Calculated properties

When the point defect Mn$_{Al}$ in rhombohedral LaAlO$_3$ (space group R-3c) (μ$_{tot}$(q = 0) = 4 μB, μ$_{tot}$(q = -1) = 5 μB) is calculated with HISS (remark: this method missed its lab check), the acceptor ionization energy (0/1-) is 3.94 eV and the (0/1-) CTL below the CBM is 2.22 eV.
We ran G0W0 from r²SCAN + r²SCAN relaxation energies on the point defect Au$_{B}$ in cubic BAs (space group F-43m) (remark: spin-orbit coupling matters here, and is left out; less sure for a partly filled d or f shell; not converged with the cell's size; not checked against measurements) and found that its acceptor ionization energy (0/1-) is 1.05 eV.
We ran DD-RSH-CAM on the point defect Sb$_{Al}$ in cubic InAl$_3$P$_4$ (indium aluminum phosphide) (space group P-43m) (atomically ordered alloy) and found that its (2+/1+) CTL above the VBM is 1.28 eV, its (2+/1+) CTL below the CBM is 1.27 eV, its (1+/0) CTL above the VBM is 1.66 eV, its donor ionization energy (1+/0) is 0.89 eV, its acceptor ionization energy (0/1-) is 2.40 eV and its (0/1-) CTL below the CBM is 0.15 eV.
We ran HSE06 on vanadium (V, which isn't a vacancy) on Si's site in 4H-SiC (space group P63mc) (in its lowest form at each charge) (remark: its two charges lie on unlike sites or axes; not checked against measurements) and found that its (1+/0) CTL above the VBM is 1.07 eV, its pressure dependence of the (+1/0) level above E$_V$, d(E$_T$ − E$_V$)/dP is 12 meV/GPa and its d(E$_C$ − E$_T$)/dp, +1/0 level is -9 meV/GPa.